First-principles data

## Ni₃Zn₂Ge (#164)
r2SCAN meta-GGA results
bulk modulus: 173 GPa

## CaZnP (#12)
r2SCAN meta-GGA results
bulk modulus: 63 GPa

## HfZrBiP (P63mc)
r2SCAN meta-GGA results
bulk modulus: 116 GPa

## Sr2Fe(CO3)F5 (P21/c)
r2SCAN+U results
bulk modulus: 60 GPa

## Ni₇Pt₃ (#25)
r2SCAN meta-GGA results
bulk modulus: 222 GPa

## Y₂ScPt₃Si₄ (#115)
r2SCAN meta-GGA results
bulk modulus: 141 GPa

## Zr₃RhS (#63)
r2SCAN meta-GGA results
bulk modulus: 138 GPa

## AgNi₂AsO₆ (#146)
r2SCAN+U results
bulk modulus: 180 GPa

## Sc5Ga2Sn (I4/mcm)
r2SCAN meta-GGA results
bulk modulus: 76 GPa

## LaRh2Si (Cmcm)
r2SCAN meta-GGA results
bulk modulus: 139 GPa

## ScZnGa (#44)
r2SCAN meta-GGA results
bulk modulus: 87 GPa

## Zr₃Ag₅ (#123)
r2SCAN meta-GGA results
bulk modulus: 102 GPa

## C10H4O9Sr2 (C2/c)
r2SCAN+rVV10 results
bulk modulus: 58 GPa

## BaAsF₅ (#57)
r2SCAN meta-GGA results
bulk modulus: 26 GPa

## Mg₄Pt₂InGe (#187)
r2SCAN meta-GGA results
bulk modulus: 93 GPa

## dipotassium trisulfide (#36)
r2SCAN+rVV10 results
bulk modulus: 22 GPa